Calculated properties

NaMn3V4O12 in C2/m by r2SCAN+U => electric field gradient Vzz at Na 0.12 ×10²¹ V/m², EFG asymmetry parameter η at the Na site 0.27, magnitude of CQ(Na) 0.308 MHz, highest pure quadrupole resonance frequency of sodium 0.156 MHz
Sr2YbI6 (strontium ytterbium iodide) in #162 by r2SCAN+rVV10 => electric field gradient Vzz at I 15.6 ×10²¹ V/m², EFG asymmetry parameter η at the I site 0.98, magnitude of CQ(I) 260 MHz, highest pure quadrupole resonance frequency of iodine 68.9 MHz
Ba3BiP (barium bismuth phosphide) in #14 by r2SCAN+rVV10 => electric field gradient Vzz at Bi -9.12 ×10²¹ V/m², EFG asymmetry parameter η at the Bi site 0.71, magnitude of CQ(Bi) 93.1 MHz, highest pure quadrupole resonance frequency of bismuth 14.9 MHz, electric field gradient Vzz at P 2.28 ×10²¹ V/m², EFG asymmetry parameter η at the P site 0.64
CsTl2ZnBr5 (cesium thallium zinc bromide) in #140 by r2SCAN+rVV10 => electric field gradient Vzz at Zn -1.44 ×10²¹ V/m², EFG asymmetry parameter η at the Zn site 0.00, magnitude of CQ(Zn) 4.24 MHz, highest pure quadrupole resonance frequency of zinc 1.27 MHz
CaScZn2 in P4/mmm by r2SCAN => electric field gradient Vzz at Ca -1.67 ×10²¹ V/m², EFG asymmetry parameter η at the Ca site 0.00, magnitude of CQ(Ca) 1.64 MHz, highest pure quadrupole resonance frequency of calcium 0.352 MHz, electric field gradient Vzz at Sc 2.34 ×10²¹ V/m², EFG asymmetry parameter η at the Sc site 0.00
Y-Ni-Ga compound Y3NiGa10 in #47 by r2SCAN => electric field gradient Vzz at Ni -0.81 ×10²¹ V/m², EFG asymmetry parameter η at the Ni site 0.11, magnitude of CQ(Ni) 3.17 MHz, highest pure quadrupole resonance frequency of nickel 1.59 MHz
TlAc2InO6 (thallium actinium indium oxide) in #14 by r2SCAN => electric field gradient Vzz at Tl 3.65 ×10²¹ V/m², EFG asymmetry parameter η at the Tl site 0.85, electric field gradient Vzz at In 1.97 ×10²¹ V/m², EFG asymmetry parameter η at the In site 0.75, magnitude of CQ(In) 36.7 MHz, highest pure quadrupole resonance frequency of indium 5.84 MHz
Ti-Rh-Zn compound Ti11Rh4Zn9 in #65 by r2SCAN => electric field gradient Vzz at Rh -9.37 ×10²¹ V/m², EFG asymmetry parameter η at the Rh site 0.77
Ba2GaSnSe5 (barium gallium tin selenide) in #36 by r2SCAN+rVV10 => electric field gradient Vzz at Ga -4.23 ×10²¹ V/m², EFG asymmetry parameter η at the Ga site 0.44, magnitude of CQ(Ga) 17.5 MHz, highest pure quadrupole resonance frequency of gallium 9.04 MHz, electric field gradient Vzz at Sn -5.78 ×10²¹ V/m², EFG asymmetry parameter η at the Sn site 0.34
Mg-Zn-In compound Mg2ZnIn in #123 by r2SCAN => electric field gradient Vzz at Mg 0.13 ×10²¹ V/m², EFG asymmetry parameter η at the Mg site 0.54, magnitude of CQ(Mg) 0.617 MHz, highest pure quadrupole resonance frequency of magnesium 0.176 MHz, electric field gradient Vzz at Zn -0.66 ×10²¹ V/m², EFG asymmetry parameter η at the Zn site 0.00
Pd-In-Bi compound Pd6In2Bi in #189 by r2SCAN => electric field gradient Vzz at In 14.0 ×10²¹ V/m², EFG asymmetry parameter η at the In site 0.00, magnitude of CQ(In) 261 MHz, highest pure quadrupole resonance frequency of indium 43.5 MHz, electric field gradient Vzz at Bi 27.3 ×10²¹ V/m², EFG asymmetry parameter η at the Bi site 0.00
Ca2IrC (calcium iridium carbide) in #123 by r2SCAN => electric field gradient Vzz at Ca -7.47 ×10²¹ V/m², EFG asymmetry parameter η at the Ca site 0.67, magnitude of CQ(Ca) 7.37 MHz, highest pure quadrupole resonance frequency of calcium 1.50 MHz, electric field gradient Vzz at C -5.45 ×10²¹ V/m², EFG asymmetry parameter η at the C site 0.00
Cr3NiB2 (chromium nickel boride) in #42 by r2SCAN => electric field gradient Vzz at Ni 3.37 ×10²¹ V/m², EFG asymmetry parameter η at the Ni site 0.13, magnitude of CQ(Ni) 13.2 MHz, highest pure quadrupole resonance frequency of nickel 6.62 MHz, electric field gradient Vzz at B 1.14 ×10²¹ V/m², EFG asymmetry parameter η at the B site 0.31
Mg-Ag-Ga compound Mg3Ag2Ga3 in #63 by r2SCAN => electric field gradient Vzz at Ag 6.36 ×10²¹ V/m², EFG asymmetry parameter η at the Ag site 0.12
Ca2FeAgN (calcium iron silver nitride) in #123 by r2SCAN => electric field gradient Vzz at Ag -1.90 ×10²¹ V/m², EFG asymmetry parameter η at the Ag site 0.00, electric field gradient Vzz at N -1.52 ×10²¹ V/m², EFG asymmetry parameter η at the N site 0.00, magnitude of CQ(N) 0.750 MHz, highest pure quadrupole resonance frequency of nitrogen 0.562 MHz
TiTeS in #11 by r2SCAN+rVV10 => electric field gradient Vzz at S 1.26 ×10²¹ V/m², EFG asymmetry parameter η at the S site 0.57, magnitude of CQ(S) 2.12 MHz, highest pure quadrupole resonance frequency of sulfur 1.11 MHz
RbCu2H3Se2O10 in C2/m by r2SCAN+U => electric field gradient Vzz at Rb -2.08 ×10²¹ V/m², EFG asymmetry parameter η at the Rb site 0.46, magnitude of CQ(Rb) 6.70 MHz, highest pure quadrupole resonance frequency of rubidium 3.46 MHz, electric field gradient Vzz at Cu -20.2 ×10²¹ V/m², EFG asymmetry parameter η at the Cu site 0.32
RbNa2Cu3As2 (rubidium sodium copper arsenide) in #166 by r2SCAN => electric field gradient Vzz at Rb -1.58 ×10²¹ V/m², EFG asymmetry parameter η at the Rb site 0.00, magnitude of CQ(Rb) 5.09 MHz, highest pure quadrupole resonance frequency of rubidium 2.54 MHz, electric field gradient Vzz at Na 0.94 ×10²¹ V/m², EFG asymmetry parameter η at the Na site 0.00
Sr2CaInN in P4/mmm by r2SCAN+rVV10 => electric field gradient Vzz at Sr -16.3 ×10²¹ V/m², EFG asymmetry parameter η at the Sr site 0.15, magnitude of CQ(Sr) 120 MHz, highest pure quadrupole resonance frequency of strontium 19.9 MHz, electric field gradient Vzz at Ca -10.4 ×10²¹ V/m², EFG asymmetry parameter η at the Ca site 0.00
Cu-Ag-Ga compound CuAg4Ga4 in #139 by r2SCAN => electric field gradient Vzz at Cu -1.36 ×10²¹ V/m², EFG asymmetry parameter η at the Cu site 0.00, magnitude of CQ(Cu) 7.23 MHz, highest pure quadrupole resonance frequency of copper 3.61 MHz, electric field gradient Vzz at Ag -2.12 ×10²¹ V/m², EFG asymmetry parameter η at the Ag site 0.33
Cu3Rh3S8 (copper rhodium sulfide) in #166 by r2SCAN => electric field gradient Vzz at Rh -4.39 ×10²¹ V/m², EFG asymmetry parameter η at the Rh site 0.11
Pd2Ag2Al in I4/mmm by r2SCAN => electric field gradient Vzz at Pd 2.02 ×10²¹ V/m², EFG asymmetry parameter η at the Pd site 0.00, magnitude of CQ(Pd) 32.2 MHz, highest pure quadrupole resonance frequency of palladium 9.67 MHz, electric field gradient Vzz at Ag -0.71 ×10²¹ V/m², EFG asymmetry parameter η at the Ag site 0.00
LaMnNiP2 (lanthanum manganese nickel phosphide) in #119 by r2SCAN => electric field gradient Vzz at P -2.49 ×10²¹ V/m², EFG asymmetry parameter η at the P site 0.40
Ba2Pd2In in Fdd2 by r2SCAN => electric field gradient Vzz at Ba -10.6 ×10²¹ V/m², EFG asymmetry parameter η at the Ba site 0.64, magnitude of CQ(Ba) 60.4 MHz, highest pure quadrupole resonance frequency of barium 32.2 MHz, electric field gradient Vzz at Pd -9.43 ×10²¹ V/m², EFG asymmetry parameter η at the Pd site 0.79